- Si3CGe2 in P3m1, (11-20) surface, 5.5 Å film: LDA (remark: doubtful: it includes the strain energy of another functional's geometry) specific surface energy 0.9 J m⁻²
- Co4PtNi3 in Pmma, neutral Co vacancy (site 2 of 2), 32-atom cell, from the pure elements: N12 (remark: doubtful: it includes the strain energy of another functional's geometry) E_form 1.6 eV